DFT results

formula	symmetry	case	theory	remark	result
Mg6NSi2(111) surface	Fm-3m, cubic	14.6 Å film	BEEF-vdW	-	density of electronic states g(E) within roughly 0.2 eV on either side of the Fermi level 0.247 states/eV per atom
Ga3PdSn	P2_1/m, monoclinic	-	DFT (r2SCAN)	-	volume 18.6 Å3/atom
CSnTi3	Pm-3m, cubic	-	vdW-DF-cx	-	bulk modulus K 157 GPa
BrO9V4	P1, triclinic	far pair	DFT (r2SCAN)	-	total spin magnetic moment of the cell 2 μ_B; highest spin magnetic moment among all atomic sites 0.429 μ_B
ordered Bi2S2.5Se0.5(010) surface	C2/m, monoclinic	6.1 Å film	PBEsol+D3	-	VBM depth below vacuum 5.21 eV
Ag3AlLa	I4mm, tetragonal	-	DFT (LDA)	-	density of electronic states g(E) within roughly 0.2 eV on either side of the Fermi level 0.786 states/eV per atom
Si6Ti9V	P312, trigonal	neutral titanium vacancy (site 3 of 4), 32-atom cell	DFT (r2SCAN)	-	mean radial displacement of the defect's first coordination shell (positive outward) -0.068 Å; maximum atomic displacement in the host lattice 0.075 Å
In3Te2	R-3m, rhombohedral	-	DFT (r2SCAN)	doubtful: it includes the strain energy of another functional's geometry	ΔEf -0.34 eV per atom
Ag2BiSbSe4(110) surface	Imma, orthorhombic	11.4 Å film	hybrid DFT (HSE06)	-	VBM depth below vacuum 4.92 eV
GeLaNPd(100) surface	P4/nmm, tetragonal	3.9 Å film	vdW-DF-cx	doubtful	density of electronic states g(E) within roughly 0.2 eV on either side of the Fermi level 0.384 states/eV per atom
Sb2S2Te	R3m	-	DFT (r2SCAN)	-	calculated band gap Eg 0.80 eV
tetragonal antiperovskite ClHLi2O	-	two-dimensional crystal, 2 layers	HSE06+D3(BJ)	doubtful	conduction band minimum below the vacuum level 8.42 eV
Cs2U2O7 (cesium diuranate)	C2/m, monoclinic	neutral oxygen vacancy (3-fold site), 33-atom cell	DFT (PBEsol)	doubtful	total spin magnetic moment of the cell 2 μ_B
cubic BaFeO3	-	indium atom occupying an iron lattice site, 1 in 8	DFT (r2SCAN)	-	density of electronic states g(E) within roughly 0.4 eV on either side of the Fermi level 0.132 states/eV per atom; electron spin polarization in an energy window around EF 37.27 %; total spin magnetic moment of the cell 26.97 μ_B; highest spin magnetic moment among all atomic sites 3.417 μ_B
Au4LaMg2Zn	R-3m, rhombohedral	-	hybrid DFT (HSE06)	doubtful: it includes the strain energy of another functional's geometry	ΔEf -0.58 eV per atom
Co3Fe2MnNi6	P2/m, monoclinic	neutral iron vacancy, 24-atom cell, from the pure elements	DFT (PBEsol)	-	formation energy 2.26 eV
LiBiF4	I41/a	(001) surface, 11.2 Å film	DFT (LDA)	doubtful: it includes the strain energy of another functional's geometry	surface energy σ 0.95 J/m^2
HgSSe2Zn2	Pm, monoclinic	neutral antisite mercury on the sulfur sublattice (next to 3 Hg and 1 Zn), 24-atom cell, from the pure elements	hybrid DFT (HSE06)	doubtful: it includes the strain energy of another functional's geometry	formation energy 2.70 eV
Cd4HgTe5	Cm	neutral Hg-on-Te antisite (site 5 of 5), 30-atom cell, from the pure elements	DFT (r2SCAN)	-	formation energy 2.47 eV
Ag2Au6Rh	Immm, orthorhombic	-	DFT (PBEsol)	-	calculated band gap Eg 0.00 eV
ScBi2SeS3Cl	Cm	-	DFT (LDA)	doubtful: it includes the strain energy of another functional's geometry	enthalpy of mixing ΔH_mix from the C2/m end members ScBi2S4Cl and ScBi2Se4Cl -0.758 meV atom⁻¹
Co3Fe5Pd2(101) surface	P4/mmm, tetragonal	8.1 Å film	hybrid DFT (HSE06)	-	density of electronic states g(E) within roughly 0.2 eV on either side of the Fermi level 0.249 states/eV per atom; electron spin polarization in an energy window around EF -13.48 %
CdK2S4Sn(100) surface	C2, monoclinic	14.2 Å film	DFT (r2SCAN)	-	VBM depth below vacuum 5.97 eV
La2Pt3Sn	P6_3/mmc, hexagonal	aluminum atom occupying a tin lattice site, 1 in 6	r²SCAN+SOC	-	density of electronic states g(E) within roughly 0.4 eV on either side of the Fermi level 0.652 states/eV per atom